DFT results

[r²SCAN] KScRu2O6 (space group P4/mmm, tetragonal), under 3 GPa pressure: calculated bandgap = 0.0 eV